Simulation summary

At the r2SCAN on HSE06 geometries level, Y on Al's site next to a vacancy of O in alpha-Al2O3 (R-3c) (charge -1, spin 1/2, about C1 symmetry, nucleus: Al with 5 O at 1.87 to 2.05 Å, 3.03 Å from the atom with the most spin) (remark: the isotropic part lacks core polarization) shows an isotropic ²⁷Al hyperfine coupling a of -99.8 MHz and an axial ²⁷Al hyperfine coupling b (A∥ = a + 2b) of -4.04 MHz.

At the HSE06 hybrid DFT level, the (Sc_Al + Y_Al) complex in AlN (charge -1, spin 1/2, about C1 symmetry, nucleus: Al with 4 N at 1.85 to 1.90 Å, 5.4 Å from the atom with the most spin) (remark: rough, as it's sensitive to the k-mesh; the isotropic part lacks core polarization) shows an isotropic ²⁷Al hyperfine coupling a of 16.2 MHz and an axial ²⁷Al hyperfine coupling b (A∥ = a + 2b) of 0.60 MHz.